First-principles data

rock-salt-structured MgO with Mg-site Be substitution (1 in 16 f.u.) ((111)-oriented film under 0% biaxial strain, space group R3m, pseudocubic setting with a ≤ b ≤ c) was studied in DFT (PBEsol) (remark: the same calculation in PBEsol on the r2SCAN+rVV10 structure missed its lab check), where its optical permittivity along a equals 3.20, its optical permittivity along b equals 3.20 and its optical permittivity along c equals 3.20.
a rutile TiO2 supercell (8 formula units) with 4 Sc and 4 Ta substituting for Ti atoms (minimum-energy configuration among those sampled, fully optimized, P-421m symmetry, axes as in undistorted rutile, ordered a ≤ b) was studied in PBEsol on r²SCAN+rVV10 geometries (remark: this method missed its lab check), where its optical permittivity along a equals 5.17, its optical permittivity along b equals 5.17 and its optical permittivity along c equals 5.62.
Within PBEsol on r²SCAN+rVV10 geometries, the anatase polymorph of TiO2 doped substitutionally with 1 Ga (for Ti) and interstitially with 1 H per 16 formula units (lowest-energy config. found, stress σ = 0, s.g. P1, ideal anatase axes a ≤ b) (remark: this method missed its lab check) is found to have an optical permittivity along a of 6.66, an optical permittivity along b of 6.54 and an optical permittivity along c of 6.02.
Within PBEsol on r²SCAN+rVV10 geometries, Ce-substituted anatase TiO2 (4 Ce on Ti sites per 8 formula units) (single SQS, zero stress, space group P21, ideal anatase axes with a ≤ b) (remark: this method missed its lab check; the anatase cell is probably only metastable; the anatase cell is partly reconstructed) is found to have an optical permittivity along a of 6.14, an optical permittivity along b of 6.14 and an optical permittivity along c of 6.30.